DFT results

α-Bi2O5Se (space group Aem2) | r²SCAN+D3 (remark: of the electrons alone, at long wavelengths) | index of refraction: 2.18 | double refraction: 0.124